Calculated properties

compound, case, functional, Zr-N WBO (bond to leaving group), IAO charge on the central Zr atom [e], leaving N atom charge (IAO) [e]
transition state in the aqueous cleavage of the Zr-N bond of ZrF3-NHZr(OH)3 (a cluster model of the oxidised surface of a nitride of Zr) by acid hydrolysis with H3O⁺, "3 further explicit waters, etchant at 1 mol/L, hydrolysis; at this point: Zr-N breaks and H transfer", ωB97M-V/SMD//B3LYP-D4, 0.06, 1.87, -0.92